PBEsol predicts that MgHgZnSe3 [P3m1] (biaxially strained by -1% in the (11-20) plane) has a lowest optical phonon at the zone centre (negative if imaginary) of 25.80 cm⁻¹.
PET-OMat-S (machine-learned potential) predicts that Mg2Zn5Se7 [R3m] has a bulk modulus of 52 GPa.
r2SCAN gives Hf4RhAu [P4/mmm] a phonon-limited resistivity at 300 K of 24.5 μΩ cm.
SevenNet-0 (machine-learned potential) predicts that TiMoRuPt [Ama2] has a lowest optical phonon at the zone centre (negative if imaginary) of 68.44 cm⁻¹.
r2SCAN predicts that CoBi2O6 [P-31m] (+0.8% [0001] uniaxial strain) has a largest spin moment on one atom of 2.708 μB and an energy relative to the unstrained cell of 0.259 meV/atom.
r2SCAN predicts that MgCd [P4/mmm] (keeping the PdCd lattice) has a density of states within about 0.2 eV of the Fermi level of 0.266 states/eV per atom, a Drude plasma energy (mean over directions) of 8.782 eV, a Drude plasma energy (in the basal plane) of 8.435 eV, a Drude plasma energy (along c) of 9.438 eV, a resistivity times mean free path, ρλ (mean over directions) of 9.022 10⁻¹⁶ Ω m² and a resistivity times mean free path, ρλ (in the basal plane) of 9.745 10⁻¹⁶ Ω m².
SevenNet-0 (machine-learned potential) gives Cd2Fe3Si [R-3m] (biaxially strained by +0.8% in the (0001) plane) an energy relative to the unstrained cell of 0.843 meV/atom and a mean in-plane stress, positive in tension of 1.166 GPa.
MS1 predicts that Ti2InZn [P4/mmm] has a volume of 17.1 Å³/atom.
PBEsol gives PtAu [P4/nmm] a volume of 16.0 Å³/atom.
B3LYP gives AlGa3Te6 [P1] a theoretical smallest direct gap of 1.674 eV, a shear modulus (Hill average) of 14.95 GPa, a Young's modulus (Hill average) of 35.93 GPa, a Poisson's ratio (Hill average) of 0.202, a longitudinal speed of sound in a polycrystal of 2.903 km/s and a transverse speed of sound in a polycrystal of 1.774 km/s.
r2SCAN predicts that Ir2SbAsSe2 [P21] (-1.5% [001] uniaxial strain) has a static dielectric constant of 19.8.
PBEsol predicts that Zr2Ta2CN [P2/m] has a longitudinal speed of sound in a polycrystal of 5.402 km/s, a transverse speed of sound in a polycrystal of 2.851 km/s and an elastic Debye temperature of 387.5 K.
Experiment gives unstrained InN (P63mc) a band gap of 0.7 eV (approximate). WC predicts that wurtzite InN [P63mc] (+3% shear strain between [1-100] and [0001]) has a theoretical band gap of 0.00 eV.
AFQMC gives SrAs2S4 [P1] a cohesive energy of 3.590 eV/atom.
PBEsol gives AlB2N2P [I-4m2] (under 5 GPa) a volume of 9.1 Å³/atom.
HSE12 predicts that HfRh2Ni [P4/mmm] has a lowest optical phonon at the zone centre (negative if imaginary) of 140.2 cm⁻¹.